Computed values

We ran r²SCAN+rVV10 on NHMe2/Cu(100) (bare surface) (intact molecule, surface coverage 0.99 nm^-2) and found that its surface preparation energy (distortion to the adsorption geometry) is 0.07 eV, its energy cost of distorting the adsorbate from its free geometry to its adsorbed geometry is 0.02 eV, its E$_{int}$ between the deformed adsorbate and surface is -1.25 eV and its nonlocal correlation contribution to the adsorption energy (dispersion) is -0.32 eV.

We ran r²SCAN+rVV10 on the reaction H* + H* → H2(g) (recombinative desorption) at two bonded surface atoms (Al-H and N-H) on otherwise clean GaN(10$\bar{1}$0) surface (1.32 nm² supercell) (remark: not checked against measurements) and found that its energy of reaction to the separated products is 1.73 eV, its ΔE(ads. products), pre-desorption reaction energy is 1.46 eV and its energy cost of desorbing the gaseous product from the surface is 0.27 eV.

We ran r2SCAN on N on Si's site in C54 TiSi2 (Fddd) (remark: not checked against measurements) and found that its lowest principal elastic dipole moment (positive sign: defect expands the lattice) is -12.4 eV, its P$_{2}$, elastic dipole tensor eigenvalue with P$_{1}$ ≤ P$_{2}$ ≤ P$_{3}$ (positive for expansion) is -3.7 eV and its elastic dipole tensor, max. principal value (> 0 for expansion) is 1.0 eV.

When the second transition state in the aqueous cleavage of the Si-N bond of Si(NH2)-NH at a corner of the cage Si4(NH)6, whose other corners bear H (a cluster model of silicon nitride) by acid hydrolysis with H3O⁺ (3 further explicit waters, etchant at 1 mol/L, associative path; at this point: Si-N breaks) is calculated with B3LYP-D4/C-PCM, the Si–N distance to the leaving group is 2.348 Å and the magnitude of the unstable-mode frequency is 131 cm-1.

When the aqueous cleavage of the Si-Si bond of SiH3-SiH3 (a cluster model of silicon) by water (helped by ethylenediamine) (3 further explicit waters, etchant at 1 mol/L, associative path) is calculated with r²SCAN-D4/SMD//B3LYP-D4 (remark: this method missed its lab check), the Gibbs free energy barrier at 25 °C (largest rise from the reactants or any preceding minimum) is 68.9 kJ mol⁻¹ and the decadic logarithm of the Eyring–Polanyi rate per bond in s⁻¹ at 25 °C with etchant at 1 mol dm⁻³ is 0.7.

We ran ωB97M-V//ωB97X-D3(BJ) on gaseous MoMe⁻ (anion of: methylmolybdenum) and found that its spin multiplicity of the ground state is 5.

We ran rev-vdW-DF2//r²SCAN+rVV10 on TaCl$_{5}$ on am-SiO$_{2}$ with a surface OH concentration of 4.1×10¹⁴ cm⁻² (intact molecule, surface coverage 0.69 nm^-2) (remark: the same calculation in r2SCAN+rVV10 missed its lab check; one small patch, and a learned potential made the glass; the surface is metastable, as it has a lower form) and found that its adsorption energy (negative if bound) is -1.01 eV.

When a substrate-free HfO$_{2}$ film 7 cation layers thick, cut parallel to the (110) plane of the cubic Fm-3m crystal (uncovered surfaces, symmetry kept fixed) is calculated with PBEsol on r²SCAN+rVV10 geometries (remark: not checked against measurements; keeps its phase only while its symmetry is held), the surface energy σ (mean of both faces) is 1.55 J m-2, the total energy relative to the bulk m-phase (P21/c) is 700.7 meV per cation and the size of the vacuum-level shift from one face to the other is 0.00 eV.

We ran harmonic transition-state theory on optB88-vdW//rev-vdW-DF2 on the reaction CHCC* → CH* + C2* on Ni-terminated δ-Ni2Si(100) (axes b < a < c) (remark: the same calculation in rev-vdW-DF2 missed its lab check on barriers) and found that its decadic logarithm of the forward rate coefficient in s⁻¹ at 200 °C is -2.4, its decadic logarithm of the forward rate coefficient in s⁻¹ at 300 °C is 0.3, its decadic logarithm of the forward rate coefficient in s⁻¹ at 400 °C is 2.1 and its log10 of the reverse reaction rate per site in s⁻¹ at unit coverages and 300 °C is 4.4.

We ran harmonic transition-state theory on rev-vdW-DF2 on CH$_{2}$CH(CH$_{2}$)O* dissociation to CH$_{2}$CH(CH)O* + H* at the (321) surface of molybdenum (remark: this method missed its lab check on barriers) and found that its decadic logarithm of the forward rate coefficient in s⁻¹ at 200 °C is 5.3, its decadic logarithm of the forward rate coefficient in s⁻¹ at 300 °C is 6.6, its decadic logarithm of the forward rate coefficient in s⁻¹ at 400 °C is 7.5 and its log10 of the reverse reaction rate per site in s⁻¹ at unit coverages and 300 °C is 3.9.

When the aqueous half-reaction [Fe(C3H4N2)(H2O)5]³⁺ + e⁻ ⇌ [Fe(C3H4N2)(H2O)5]²⁺ (ligand, in any protonation state: imidazole) is calculated with r²SCAN-D4/SMD//B3LYP-D4 with 12 explicit outer waters (remark: the method's mean absolute error on like measurements is 0.30 V), the E⁰ vs. standard hydrogen electrode is 0.45 V.

When MoO2Cl2 adsorbed on a full inhibitor layer of tris(dimethylamino)(methyl)silane (bound by SiMe(NMe2)3 + H* → SiC5H15N2* + C2H7N; 1.8 per nm²) on amorphous Al$_{2}$O$_{3}$ with 7.2×10¹⁴ OH/cm² (1.11 nm² supercell, gas pressure 10 Pa) is calculated with transition-state theory on rev-vdW-DF2//r²SCAN+rVV10 (remark: not checked against measurements; one patch of a glass that a learned potential made; the slab has a lower form; with estimated vibrations), the log10 of the fractional coverage of physisorbed or chemisorbed intact molecules in equilibrium with the gas at 400 °C, not counting reactions is -6.5.

When the gas-phase dissociative ionization e⁻ + ZnEt(NEt2) → ZnEt⁺ + NEt2 + 2 e⁻ is calculated with ωB97M-V//ωB97X-D3(BJ) (remark: not checked against measurements), the thermodynamic energy threshold E$_{thr}$ at 0 K is 9.99 eV.

When H$_{2}$O$_{2}$-mediated cleavage of the Zr–N bond in aqueous solution (O–O bond preserved, oxidised zirconium nitride surface modelled as a Zr(OH)$_{3}$-NHZr(OH)$_{3}$ cluster) (with 3 extra explicit water molecules and 1 M etchant, route where the new group first attaches to the metal) is calculated with LC-ωPBE-D3(BJ)/SMD//B3LYP-D4 (remark: this method missed its lab check; the metal has fewer neighbors than in many solids, so may react far more easily than its film; the metal may hold too few waters; ωB97M-V's barriers on metals are below measured ones; forms with a further bridge, which can be much lower, were left out), the Gibbs free energy barrier at 25 °C (largest rise from the reactants or any preceding minimum) is 54.9 kJ mol⁻¹ and the decadic logarithm of the Eyring–Polanyi rate per bond in s⁻¹ at 25 °C with etchant at 1 mol dm⁻³ is 3.2.

When an In atom (bonded to 5 O at 2.07 to 2.22 Å) in amorphous-phase InGaZnO$_{4}$ (defect-free quenched configuration #4) is calculated with r2SCAN (remark: such values missed their lab check, which had only other elements; a learned potential made the glass; the sign means little, as η is near 1), the QCC C_Q for In-115 is 250 MHz and the η (EFG) is 0.95.

We ran r²SCAN+rVV10 on H-adsorbed Si(100) (θ = 13.5 H/nm², clean starting surface: p(2×2), buckled dimers) (1.18 nm² supercell) (remark: a rebuilt layer, which a real surface needn't reach; this method missed its lab check on level shifts) and found that its slab VBM vs. vacuum is -5.29 eV and its absolute conduction band edge energy of the slab (vacuum scale) is -3.69 eV.

We ran TASK on r²SCAN geometries on hexagonal GaN (P63mc) in which Se substitutes for 1.39% of the N (dopant concentration 6.1×10²⁰ cm⁻³) (periodic neutral impurities, r2SCAN lattice of the undoped host, spin-orbit coupling neglected) (remark: not checked against measurements) and found that its Fermi level position above the CBM is 0.937 eV.

We ran r²SCAN+rVV10 on wurtzite AlN co-doped with 12.5% Mg and 12.5% Zr on the cation sublattice, with the dopants forming complete columns along the c axis (Al$_{36}$Mg$_{6}$Zr$_{6}$N$_{48}$ periodic cell, no epitaxial constraint, relaxed lattice) (remark: the same calculation in HSE06 missed its lab check) and found that its calculated energy gap (counting any defect levels) is 3.65 eV.

When the surface reaction Ni(CH$_{2}$CHCH$_{2}$)(CH$_{2}$CHCH)_ads → Ni(CH$_{2}$CHCH$_{2}$)_ads + CH$_{2}$CHCH_ads at the Ni/Si-terminated (111) surface of NiSi is calculated with rev-vdW-DF2 (remark: this method puts whole depositions too far uphill), the energy of reaction with all species adsorbed separately is -0.59 eV.

When F on O's site in WO3 (P21/c) (on the 4e site with 2 W neighbours at a mean 1.91 Å) is calculated with r2SCAN, the minimum F–W interatomic distance in charge state +1 is 2.04 Å and the magnitude of the F displacement from its lattice site for defect charge +1 is 0.06 Å.

We ran PBE0-D3(BJ) on the gas-phase reaction BiMe2F → BiMe2 + F (remark: not checked against measurements) and found that its reaction enthalpy for bond cleavage at 298 K is 410.8 kJ mol⁻¹ and its ΔrS(298 K, 1 bar) is 129 J/(mol K).

When the first transition state in the aqueous cleavage of the Si-O bond of Si(NH2)2(OH)-OSiH3 (a cluster model of silicon oxynitride) by water (helped by H3PO4) (3 further explicit waters, etchant at 1 mol/L, associative path; at this point: Si-O forms and H transfer) is calculated with B3LYP-D4/C-PCM (remark: the vibrations don't confirm a saddle), the Si–O distance to the leaving group is 1.637 Å, the Si-O distance (forming bond) is 2.112 Å and the angle between the forming bond and the leaving-group bond is 86 deg.

We ran r2SCAN on oxygen vacancy near the a-ZrO$_{2}$/a-Al$_{2}$O$_{3}$ interface (interface 2, depth 4.2 Å into a-Al$_{2}$O$_{3}$, first shell of 3 Al, Fermi energy at the a-ZrO$_{2}$ VBM, molecular O$_{2}$ as reference) (remark: one site in one model; not checked against measurements) and found that its defect formation energy E$_{f}$ for q = +1 is 3.82 eV and its defect formation energy E$_{f}$ for q = 0 is 6.53 eV.

When an O atom (bonded to 1 In, 2 Ga and 1 Zn at 1.91 to 2.34 Å) in a-In–Ga–Zn–O with cation ratio In:Ga:Zn = 1:3:2 (defect-free quenched configuration #4) is calculated with HSE06 on r²SCAN geometries (remark: such values missed their lab check; a learned potential made the glass; the sign means little, as η is near 1), the electric quadrupole coupling constant C_Q of the O-17 nucleus is -2.06 MHz.

We ran r²SCAN+rVV10 on O-deficient t-Hf$_{0.25}$Zr$_{0.75}$O$_{2}$ (P42/nmc) with 1.56% of O sites vacant and uncompensated (no applied stress, one SQS realization with cell contents Zr$_{24}$Hf$_{8}$O$_{63}$) (remark: not checked against measurements) and found that its calculated energy gap (counting any defect levels) is 1.61 eV.

We ran r²SCAN with semicore states on an O atom (bonded to 3 Ga at 1.83 to 2.19 Å) (the higher in coupling of 2 such) in amorphous-phase Ga$_{2}$O$_{3}$ (defect-free quenched configuration #3) (remark: such values missed their lab check; a learned potential made the glass) and found that its electric quadrupole coupling constant C_Q of the O-17 nucleus is 4.97 MHz.

We ran ωB97M-V//ωB97X-D3(BJ) on IrHCl⁺ → H⁺ + IrCl in the gas phase (remark: not checked against measurements) and found that its E$_{diss}$ at 0 K is 7.22 eV.

We ran HSE06 on r²SCAN+rVV10 geometries on anatase-type TiO$_{2}$ with Ti-site co-doping by 2 Mg and 4 Ta per 12 formula units (most favorable arrangement found, no external stress) (remark: the same calculation in r2SCAN+rVV10 missed its lab check; these methods wrongly put other TiO2 phases below rutile) and found that its total energy with respect to the rutile phase is -69.6 meV per formula unit.

We ran r²SCAN-D4//ωB97X-D3(BJ) on e + P(SiH$_{3}$) → SiH$_{3}$+ + P- + e (ion-pair production, gas phase) (remark: not checked against measurements) and found that its thermodynamic energy threshold E$_{thr}$ at 0 K is 10.19 eV.

We ran scalar-relativistic r²SCAN on a pair of neutral C and Zn atoms in vacuum (stationary Zn atom bombarded by C at the stated lab energy, classical treatment, repulsive wall only, lowest state found) (remark: not checked against measurements) and found that its nuclear contribution to the stopping cross section at 118 eV is 62.9 eV Å², its nuclear contribution to the stopping cross section at 355 eV is 104 eV Å², its nuclear contribution to the stopping cross section at 1184 eV is 165 eV Å² and its nuclear contribution to the stopping cross section at 3551 eV is 205 eV Å².

We ran transition-state theory on HSE06-D3(BJ)//r²SCAN+rVV10 on the reaction N-H* + Mo(MeCp)(CO)2(NO) → N-Mo(CO)2(NO)* + MeCpH (Mo(MeCp)(CO)2(NO) = dicarbonyl(methylcyclopentadienyl)(nitrosyl)molybdenum) at a full inhibitor layer of acetylacetone (enol) (bound by Hacac + NH2* → C5H7O2* + NH3; 3.4 per nm²) on amorphous Si$_{3}$N$_{4}$, surface groups: 4.3 NH$_{2}$/nm² + 4.3 NH/nm² (1.16 nm² supercell, gas pressure 10 Pa) (remark: not checked against measurements; from a constrained structure, not a true saddle; its edge-sharing tetrahedra may be unusually reactive; one patch of a glass that a learned potential made; the final products' energy is unknown; the slab has a lower form; with estimated vibrations) and found that its log10 of the site-normalised net rate (s⁻¹) at 150 °C, parallel reactions not considered is -63.4, its log10 of the site-normalised net rate (s⁻¹) at 250 °C, parallel reactions not considered is -51.8 and its log10 of the site-normalised net rate (s⁻¹) at 350 °C, parallel reactions not considered is -43.8.

We ran RPBE on rescaled r²SCAN geometries on a free-standing 2.99 nm thick (110) film of TiN (Fm-3m) (20 atomic layers, 300 K, current along [1-10]) (remark: not checked against measurements) and found that its ballistic Landauer conductance per unit width at μ − E$_{F}$ = -0.2 eV is 31.0 G₀/nm, its ballistic Landauer conductance per unit width at μ − E$_{F}$ = -0.1 eV is 30.6 G₀/nm, its ballistic Landauer conductance per unit width at μ − E$_{F}$ = +0.1 eV is 32.7 G₀/nm and its ballistic Landauer conductance per unit width at μ − E$_{F}$ = +0.2 eV is 32.9 G₀/nm.